Calculations on LaMnP2Ru (100) in I-4m2 (slab thickness = 4.0 Å) with PBEsol+SOC yield a surface energy γ of 1.88 J/m^2.
With PBEsol, we obtain for Hf3AlP in Cmcm a density of states within about 0.4 eV of the Fermi energy of 0.628 states/eV per atom.
Calculations on the (100) surface of Y2Al3Si2 in C2/m (5.0 Å film) with r2SCAN (remark: doubtful) yield a WF of 3.64 eV.
With r2SCAN, we obtain for In2Ga2TeS3 in Fmm2 (remark: doubtful: the cell and its end members may not have kept one structure) an E_mix (ref. InGaTe2 and InGaS2, both I4/mcm) of 24.20 meV per atom.